Crystal; System; Method; Remark; Peak electron-impact TICS [Å²]
gaseous SnCl2I; name: dichloroiodotin; binary-encounter-Bethe (BEB) theory on G0W0 levels//ωB97X-D3(BJ); this method missed its lab check; 16.2